With r²SCAN+U, we obtain for the (001) surface of Ca2FeSbO6 (P21/c) (ending in Ca2O2 over 2 O and, on the other side, ending in 2 O over FeSb) a mean surface energy of 1.38 J/m², a filled surface states above valence top of 0.25 eV, an empty surface states below conduction bottom of 0.44 eV and a mean tensile surface stress averaged over directions of 1.4 N/m.